DFT results

The etch step (*O)SnF3 + H2O(g) → *OH + SnF3(OH)(g) (H2O breaking the last Sn-O back bond; once the site has reacted with 2 HF; Sn in place of the reacting Si atom; the site also has a dative bond to *OH) on (101) surface of α-cristobalite SiO2 with a single-silanol density of 4.9 nm⁻² (computational cell spanning 1.63 nm² in the surface plane) was studied in HSE06-D3(BJ)//r²SCAN+rVV10 (remark: r2SCAN+rVV10 missed its lab check on barriers; a higher saddle may lie on the way; other bonds change too; the saddle may be that of another motion), where its activation barrier (from the adsorbed state) equals 0.82 eV, its transition-state energy (relative to the separated reactants) equals -0.12 eV and its reverse barrier (from an intermediate) equals 0.53 eV.